DFT results

crystal	space group	theory	longitudinal elastic stiffness given to AMSET [GPa]
Bi4MgTe7	P-3m1	strained cells' stresses (r²SCAN+rVV10)	56